Computed values

Crystal  Symmetry  experiment  Functional  Result
Pr2Ti2O7  Fd-3m  -  DFT (r2SCAN)  density 5.81 g/cm³; energy above competing phases 58 meV/atom
olivine-type Mg2SiSe4  -  -  r2SCAN+rVV10  density 4.03 g/cm³; energy above competing phases -26 meV/atom; cohesive energy 3.84 eV/atom
ThAl2  P6/mmm  density 6.84 g/cm³ (AlB2 type, powder, experimental density)  DFT (r2SCAN)  density 6.75 g/cm³; cohesive energy 4.88 eV/atom; states at Fermi level 0.15 per eV per atom
lead(IV) sulfide  P6_3mc  -  optB88-vdW  density 6.18 g/cm³; energy above competing phases 379 meV/atom; states at Fermi level 0.24 per eV per atom
Ag2CdSiTe4  I-42m  -  r2SCAN+rVV10  density 5.81 g/cm³; energy above competing phases 13 meV/atom; cohesive energy 2.99 eV/atom
strontium copper germanide (SrCuGe)  P-6m2  -  DFT (r2SCAN)  density 5.31 g/cm³; energy above competing phases 21 meV/atom; cohesive energy 3.65 eV/atom; states at Fermi level 0.59 per eV per atom
titanium molybdenum carbide (TiMoC2)  R-3m  -  DFT (r2SCAN)  density 6.85 g/cm³; energy above competing phases 109 meV/atom; cohesive energy 6.91 eV/atom; states at Fermi level 0.31 per eV per atom
CuGePSe  R3m  -  DFT (r2SCAN)  density 5.01 g/cm³; energy above competing phases 23 meV/atom; states at Fermi level 0.12 per eV per atom
hafnium nickel silicide (Hf3Ni4Si4)  Immm  -  DFT (r2SCAN)  density 9.63 g/cm³; energy above competing phases -24 meV/atom; cohesive energy 6.00 eV/atom; states at Fermi level 0.22 per eV per atom
Mn-Fe compound MnFe4  Fmmm  -  DFT (r2SCAN)  density 7.66 g/cm³; energy above competing phases 88 meV/atom; cohesive energy 4.29 eV/atom; states at Fermi level 0.77 per eV per atom
dinickel silicide  Pnma  density 7.44 g/cm³  DFT (r2SCAN)  density 7.56 g/cm³; energy above competing phases -44 meV/atom; cohesive energy 5.19 eV/atom; states at Fermi level 0.47 per eV per atom
lead titanium oxide (Pb2Ti3O8)  C2/m  -  DFT (r2SCAN)  density 6.32 g/cm³; energy above competing phases 27 meV/atom; cohesive energy 5.95 eV/atom
magnesium orthotellurate  R-3  density 4.47 g/cm³ (rhombohedral Mg3TeO6 type, X-ray density)  r2SCAN+rVV10  density 4.50 g/cm³; energy above competing phases -46 meV/atom; cohesive energy 4.90 eV/atom
Ruddlesden-Popper Ba3Zr2S7  I4/mmm  -  DFT (r2SCAN)  density 4.20 g/cm³; energy above competing phases 7 meV/atom; cohesive energy 5.37 eV/atom
InGeS  R-3m  -  vdW-DF3-opt2  density 4.74 g/cm³; energy above competing phases 23 meV/atom; states at Fermi level 0.00 per eV per atom
In7GeIrO8  F-43m  -  r2SCAN+rVV10  density 7.64 g/cm³; energy above competing phases -11 meV/atom; cohesive energy 4.66 eV/atom